r2SCAN run on amorphous InGaZnO4 of low density (4.75 g/cm³), O atom (bonded to 1 In and 2 Ga; 3.03 Å from the defect) at an O vacancy holding two H (charge +2; as one H on metal and a hydroxyl; the missing O was bonded to 2 In and 1 Zn; nearest metals In at 2.0 Å, Zn at 2.5 Å, Zn at 2.8 Å, Zn at 3.7 Å and Ga at 4.0 Å) (remark: not checked against measurements; a learned potential made the glass; includes a lasting rearrangement of the glass; without the cell's charged background, about 0.2 eV higher per unit of positive charge; with the core hole its sign may differ) finished: initial-state ΔBE(O 1s) vs. the O mean in the defect-free film = 0.39 eV, initial-state contribution to the O 1s binding energy shift, referenced to the same atom with no defect present = -0.15 eV